GeBiInTe4 [R3m, no. 160], two-dimensional crystal, layer count 1
functional: r²SCAN
computed direct gap Eg,dir: 0.873 eV

Ge3Si [R3m]
functional: HSE06@PBE
computed direct gap Eg,dir: 1.077 eV

ordered Sn0.5Ge0.5O2 [P21/c, no. 14], (010) surface, 4.6 Å thick layer
functional: HSE03
computed direct gap Eg,dir: 3.364 eV

ordered Sn0.5Ge0.5S0.5Se0.5 [R3m, no. 160], (11-20) surface, 4.0 Å thick layer
functional: DFT-LDA
computed direct gap Eg,dir: 1.411 eV

ZrOSe [P4/nmm]
functional: GGA-PBEsol
computed direct gap Eg,dir: 0.418 eV

rubidium fluorosulfite (RbSO2F) [P21/m, no. 11], (001) surface, 13.6 Å thick layer
functional: PBE0@PBE
computed direct gap Eg,dir: 6.486 eV

Pb4SSe3 [P4/mmm]
functional: HSE
computed direct gap Eg,dir: 0.651 eV

ordered Sn0.5Ge0.5Se0.5Te0.5 [Pm, no. 6]
functional: PBE0@PBE
computed direct gap Eg,dir: 1.567 eV